First-principles data

PBE0@PBE predicts that a two-dimensional crystal of Zr2SnPtS8 [C2/m] (N = 2 layers) has a computed VBM–CBM gap of 2.6 eV.